We ran HSE on Tc_Al in wurtzite aluminum nitride [P63mc] (charge +1, spin 1/2, about Cs symmetry, nucleus: N with 1 Tc at 1.90 Å and 3 Al at 1.92 to 1.95 Å, 1.9 Å from the atom with the most spin) and found that its isotropic ¹⁴N hyperfine coupling a is -1.09 MHz, its axial ¹⁴N hyperfine coupling b (A∥ = a + 2b) is 4.02 MHz, its quadrupole coupling eQVzz/h of ¹⁴N is 0.70 MHz, its field-gradient asymmetry η is 0.49, its net spin on the atom (in its Voronoi cell) is 0.070 electrons and its net p spin on the atom (in its PAW sphere) is 0.035 electrons.
We ran HSE on Mn on Ga's site next to P on N's site in wurtzite GaN [P63mc] (charge 0, spin 2, about C3v symmetry, nucleus: N with 3 Ga at 1.92 to 1.94 Å and 1 Mn at 1.99 Å, 1.99 Å from the atom with the most spin, mean of 3 alike) and found that its isotropic ¹⁴N hyperfine coupling a is 0.42 MHz, its axial ¹⁴N hyperfine coupling b (A∥ = a + 2b) is -0.42 MHz, its quadrupole coupling eQVzz/h of ¹⁴N is -1.18 MHz, its field-gradient asymmetry η is 0.34, its net spin on the atom (in its Voronoi cell) is 0.043 electrons and its net p spin on the atom (in its PAW sphere) is 0.006 electrons.